Calculated properties

amorphous HfO2 with 6.7 OH/nm², reaction O-H* + LaCp3 → O-La(C5H5)2* + CpH (LaCp3 = tris(cyclopentadienyl)lanthanum) at a full inhibitor layer of butanethiol (bound by BuSH + OH* → C4H9S* + H2O; 3.3 per nm²), less one molecule per cell,, 1.19 nm² surface unit cell, gas-phase pressure of 10 Pa by transition-state theory on ωB97M-V//r²SCAN+rVV10 (remark: not checked against measurements; one patch of a glass that a learned potential made; with estimated vibrations) -> activation energy for reaction out of the adsorbed state from the Arrhenius equation at 250 °C 0.98 eV, log10(k/s⁻¹) from the adsorbed state at 250 °C 3.6, common logarithm of the rate coefficient for the reverse process (per second) at 250 °C 7.3, activation energy from the local Arrhenius slope for gaseous product desorption at 250 °C 0.84 eV, lg(k_des/s⁻¹) for gaseous product desorption, T = 250 °C 8.2, log10 of the reaction probability per impingement at T = 250 °C -0.2
bare Ru(0001), reaction CoCp2 → C10H9Co* + H* (by C-H scission; CoCp2 = bis(cyclopentadienyl)cobalt) at a full inhibitor layer of acetylacetone (enol) (bound by Hacac → C5H7O2* + ½ H2; 2.5 per nm²), less one molecule per cell,, 1.57 nm² cell, gas at 10 Pa by transition-state theory on optB88-vdW//r²SCAN+rVV10 (remark: not checked against measurements; assumes that the H is carried off; with estimated vibrations) -> log10 of the net rate per site in s⁻¹ at 150 °C, for this reaction in the absence of competing ones 4.3, log10 of the net rate per site in s⁻¹ at 250 °C, for this reaction in the absence of competing ones 4.2, log10 of the net rate per site in s⁻¹ at 350 °C, for this reaction in the absence of competing ones 4.2